Computed values

- ZnSc2S4 (zinc scandium sulfide) (#74): G0W0@r2SCAN (with r2SCAN's spin-orbit coupling added) calculated direct bandgap Eg,dir (G0W0 with SOC) 1.91 eV, calculated offset of the smallest direct gap above the band gap in G0W0 with SOC 0.00 eV
- TiRu3B2 (P-62m): DFT-r2SCAN (remark: the magnetic order is undecided) magnetization M 0.04 Bohr magnetons per atom